Compound, Symmetry, Method, Result
C₂₆H₂₂N₂O₁₀S₂, "P-1, triclinic", r²SCAN+rVV10, elastic constant C24 1.4 GPa; elastic constant C25 -4.5 GPa; elastic constant C26 1.0 GPa; elastic constant C34 -0.2 GPa; elastic constant C35 -12.5 GPa; elastic constant C36 -0.8 GPa
Na₂CuHgBr₆, "P1, triclinic", r²SCAN+U+rVV10, magnitude of ms(Cu) with SOC 0.46 Bohr magnetons
HfTi2Pd4As4, Pm, r2SCAN meta-GGA, principal EFG component Vzz at the Hf site -9.42 ×10²¹ V/m²; electric field gradient asymmetry η at the hafnium nucleus 0.13; unsigned quadrupole coupling constant (QCC) of Hf 768 MHz; highest NQR transition frequency for Hf 164 MHz
VOF₃, "Cm, monoclinic", HSE06 hybrid DFT, calculated Eg^dir 4.95 eV; calculated fundamental gap including spin–orbit effects 4.95 eV
SrYNiO₄, "I4mm, tetragonal", r²SCAN+U, PDOS(EF) of strontium 4d orbitals per eV per atom of Sr 0.014; PDOS(EF) of yttrium 4d orbitals per eV per atom of Y 0.014; PDOS(EF) of nickel 3d orbitals per eV per atom of Ni 0.24; PDOS(EF) of oxygen 2p orbitals per eV per atom of O 0.14
Cu₂O(AsO₄), "Pnnm, orthorhombic", r2SCAN meta-GGA, average Bader volume per Cu atom 9.2 Å^3; average Bader volume per As atom 7.8 Å^3; average Bader volume per O atom 14.1 Å^3
KYbGeSe4, P21, r²SCAN+rVV10, calculated fundamental gap including spin–orbit effects 0.00 eV
YZrTe3, P21/m, r²SCAN+rVV10, PDOS(EF) of yttrium 4d orbitals per eV per atom of Y 0.075; PDOS(EF) of zirconium 4d orbitals per eV per atom of Zr 0.42; PDOS(EF) of tellurium 5s orbitals per eV per atom of Te 0.002; PDOS(EF) of tellurium 5p orbitals per eV per atom of Te 0.033
YZnSi, "P6₃/mmc, hexagonal", r2SCAN meta-GGA, occupation n_4d per Y atom 2.3; EF-referenced center of mass of the occupied Y 4d partial DOS -2.34 eV; occupation n_3d per Zn atom 9.9; EF-referenced center of mass of the occupied Zn 3d partial DOS -7.82 eV; occupation n_3p per Si atom 3.6; EF-referenced center of mass of the occupied Si 3p partial DOS -2.82 eV
Ni₂PdSi₂, "C2/m, monoclinic", r2SCAN meta-GGA, g(EF) 0.28 per eV per atom
SrRhSb₂, "Cmcm, orthorhombic", r²SCAN+rVV10, E_f -0.81 eV/atom
YAsS4, P-1, r²SCAN+rVV10, principal EFG component Vzz at the Y site -2.77 ×10²¹ V/m²; electric field gradient asymmetry η at the yttrium nucleus 0.95; principal EFG component Vzz at the As site -4.62 ×10²¹ V/m²; electric field gradient asymmetry η at the arsenic nucleus 0.17; unsigned quadrupole coupling constant (QCC) of As 34.8 MHz; highest NQR transition frequency for As 17.5 MHz
Zr2Cu3Zn9, Cmcm, r2SCAN meta-GGA, g(EF) 0.44 per eV per atom
C₁₄H₁₅N₃O₄, "P-1, triclinic", r²SCAN + SOC, valence-band spin splitting 0.00 meV; valence-band linear Rashba/Dresselhaus spin-splitting coefficient 0.00 eV Å; SOC-induced conduction-band spin splitting 0.00 meV; conduction-band spin-splitting constant α 0.00 eV Å
Zn2In2F7, C2/m, r2SCAN meta-GGA, mean Bader charge on zinc atoms 1.50 e; mean Bader charge on indium atoms 1.28 e; mean Bader charge on fluorine atoms -0.79 e
Zr₃VTe₈, "C2/m, monoclinic", r²SCAN+rVV10, magnitude of ms(V) with SOC 1.94 Bohr magnetons; total spin magnetization with SOC 1.89 μB per formula unit
KLi₂AcAs₂, "P-3m1, trigonal", r²SCAN+rVV10, minimum lithium–arsenic bond distance d_min 2.63 Å; minimum actinium–arsenic bond distance d_min 3.23 Å; minimum potassium–lithium bond distance d_min 3.31 Å
Ba₂Cd₂O₂TeSe, "P3m1, trigonal", r²SCAN shifted to the HSE06 gap + SOC, long-wavelength refractive index 2.28; ε∞ 5.22; refractive index at 589 nm 2.44; long-wavelength birefringence 0.152; birefringence at a wavelength of 589 nm 0.210; direct absorption onset at α = 1 μm⁻¹ 2.65 eV
Mg₆AgGa₂, "C2/m, monoclinic", r2SCAN meta-GGA, ε2 at 0.5 eV excluding the intraband (Drude) term 126; ε2 at 0.75 eV excluding the intraband (Drude) term 95; ε2 at 1 eV excluding the intraband (Drude) term 86; ε2 at 1.25 eV excluding the intraband (Drude) term 54; ε2 at 1.5 eV excluding the intraband (Drude) term 34; ε2 at 2 eV excluding the intraband (Drude) term 23
BaSrPt₂Sn₄, "Amm2, orthorhombic", r2SCAN meta-GGA, V/N 26.5 A^3/atom
Pd₅Pt₅In₂, "C2/m, monoclinic", r2SCAN meta-GGA, ε2 at 0.5 eV excluding the intraband (Drude) term 110; ε2 at 0.75 eV excluding the intraband (Drude) term 65; ε2 at 1 eV excluding the intraband (Drude) term 47; ε2 at 1.25 eV excluding the intraband (Drude) term 34; ε2 at 1.5 eV excluding the intraband (Drude) term 28; ε2 at 2 eV excluding the intraband (Drude) term 19
NbVGeC, P-3m1, r2SCAN meta-GGA, absorption cross section per unit volume of a small sphere in water from 400 to 700 nm 14 μm²/μm³; absorption cross section per unit volume of a small sphere in water from 700 to 1350 nm 4.9 μm²/μm³
ScMn2Pt9, P4/mmm, r2SCAN meta-GGA, mean Bader charge on scandium atoms 1.72 e; mean Bader charge on manganese atoms 1.12 e; mean Bader charge on platinum atoms -0.44 e
Rb₂PaNp₂Se₆, "C2/m, monoclinic", r²SCAN+rVV10, on-site magnetic moment m_Pa 1.01 Bohr magnetons; on-site magnetic moment m_Np 3.73 Bohr magnetons
Sc₈P₃Te₄Se, "R-3m, rhombohedral", r2SCAN meta-GGA, spectral reflectance R(λ) at 450 nm 29 %; spectral reflectance R(λ) at 550 nm 31 %; spectral reflectance R(λ) at 633 nm 34 %; spectral reflectance R(λ) at 650 nm 34 %
ZrAgAuZn, "F-43m, cubic", r2SCAN meta-GGA, average imaginary part of the interband relative permittivity (800–2500 nm) 30
Co₅In₆, "Immm, orthorhombic", r2SCAN meta-GGA, g(EF) 0.41 per eV per atom
Mg₄Au₃, "R-3m, rhombohedral", r2SCAN meta-GGA, "CIELAB lightness L* 88; a* coordinate in CIELAB color space 0.00; CIELAB yellow-blue coordinate b* -1; CIE 1976 a,b chroma 1"
KLu₂CuS₄, "Cmcm, orthorhombic", r2SCAN meta-GGA, occupation n_3p per K atom 6.0; barycentre of the filled part of the K 3p band referenced to the valence band edge Ev -13.60 eV; occupation n_5d per Lu atom 1.9; occupation n_4f per Lu atom 14; barycentre of the filled part of the Lu 4f band referenced to the valence band edge Ev -4.87 eV; occupation n_3d per Cu atom 9.7
Y₆P₃TeS₂, "C2/m, monoclinic", r2SCAN meta-GGA, absorption cross section per unit volume of a small sphere in water from 400 to 700 nm 9.5 μm²/μm³; absorption cross section per unit volume of a small sphere in water from 700 to 1350 nm 25 μm²/μm³
MnAsSe, "P2₁/c, monoclinic", r2SCAN meta-GGA, on-site magnetic moment m_Mn 3.99 Bohr magnetons; on-site magnetic moment m_As -0.14 Bohr magnetons
CuZnP, "R3m, rhombohedral", r2SCAN meta-GGA, ε2 at 0.5 eV excluding the intraband (Drude) term 0.43; ε2 at 0.75 eV excluding the intraband (Drude) term 0.85; ε2 at 1 eV excluding the intraband (Drude) term 1.4; ε2 at 1.25 eV excluding the intraband (Drude) term 4.1; ε2 at 1.5 eV excluding the intraband (Drude) term 4.7; ε2 at 2 eV excluding the intraband (Drude) term 4.6